Computed values

Task: estimate the LAK result for gallium indium oxide (GaInO3) (R32) (remark: doubtful: it includes the strain energy of another functional's geometry).
Answer: ΔEf -2.04 eV atom⁻¹

Q: What does PBE give for Ag4 Ca1 Cd1 I2 N2 (I4/mmm)?
A: The volume is 20.5 Å^3/atom.

Task: estimate the r²SCAN+D3(BJ) result for a neutral Sc vacancy defect (VSc) (site 1 of 2) in ordered ScAuSn0.5Ge0.5 (P-4m2) (relative to the pure elements, supercell of 24 atoms) (remark: doubtful).
Answer: formation energy E_f 3.75 eV

Q: What does PBE+D3(BJ) give for ordered MoSe1.5Te0.5 (P3m1)?
A: The unit cell dimension a is 3.331 Å and the cell parameter along the c axis is 12.97 Å.